DFT results

Formula & Space group & System & Method & Remark & Result \\
\hline
ZrSi2 & Cmcm & P trapped at a vacancy of Si, the lowest of the inequivalent Si sites, P next to 2 Si and 6 Zr & RPBE on rescaled r2SCAN geometries & not checked against measurements & binding energy of interstitial P to the vacancy (positive if they attract, without zero-point energy) 3.78 eV; binding energy of interstitial P to the vacancy (positive if they attract, with zero-point energy from r2SCAN) 3.78 eV \\
Pt & Fm-3m & P trapped at a vacancy, P next to 8 Pt & r2SCAN & not checked against measurements; run without spin, though r2SCAN would give the crystal moments & binding energy of interstitial P to the vacancy (positive if they attract, without zero-point energy) 1.08 eV; binding energy of interstitial P to the vacancy (positive if they attract, with zero-point energy) 1.12 eV \\
TiN & Fm-3m & P trapped at a vacancy of Ti, P next to 3 N & r2SCAN+rVV10 on rescaled r2SCAN geometries & not checked against measurements; the small cell strains the interstitial, raising its energy & binding energy of interstitial P to the vacancy (positive if they attract, without zero-point energy) 5.36 eV; binding energy of interstitial P to the vacancy (positive if they attract, with zero-point energy from r2SCAN) 5.37 eV \\
rhodium aluminide (RhAl) & Pm$\bar{3}$m, no. 221 & phosphorus trapped by the rhodium vacancy, P coordination: 8 Al + 6 Rh & PBEsol on rescaled r2SCAN geometries & not checked against measurements; the small cell strains the interstitial, raising its energy & binding energy of interstitial P to the vacancy (positive if they attract, without zero-point energy) 4.07 eV; binding energy of interstitial P to the vacancy (positive if they attract, with zero-point energy from r2SCAN) 4.11 eV \\